orthorhombic Pd8AuSi2 (Immm) | r2SCAN | Pd 4d orbital occupancy per atom 9.3 | centre of gravity of the occupied Pd 4d states with respect to the Fermi energy -2.91 eV | Au 5d orbital occupancy per atom 9.7 | centre of gravity of the occupied Au 5d states with respect to the Fermi energy -4.26 eV | Si 3p orbital occupancy per atom 2.6 | centre of gravity of the occupied Si 3p states with respect to the Fermi energy -4.50 eV
tetragonal Ti2CoIr2AgAl2 (P-4m2) | r2SCAN | Ag 4d orbital occupancy per atom 9.7 | centre of gravity of the occupied Ag 4d states with respect to the Fermi energy -6.07 eV | Al 3p orbital occupancy per atom 2.6 | centre of gravity of the occupied Al 3p states with respect to the Fermi energy -3.92 eV
orthorhombic Zr2AlGe3 (Amm2) | r2SCAN | Zr 4d orbital occupancy per atom 3.3 | centre of gravity of the occupied Zr 4d states with respect to the Fermi energy -2.31 eV | Al 3p orbital occupancy per atom 2.0 | centre of gravity of the occupied Al 3p states with respect to the Fermi energy -3.68 eV | Ge 4s orbital occupancy per atom 1.3 | centre of gravity of the occupied Ge 4s states with respect to the Fermi energy -8.71 eV
YPt4In4 (P63/mmc) | r2SCAN | In 5p orbital occupancy per atom 2.1 | centre of gravity of the occupied In 5p states with respect to the Fermi energy -3.69 eV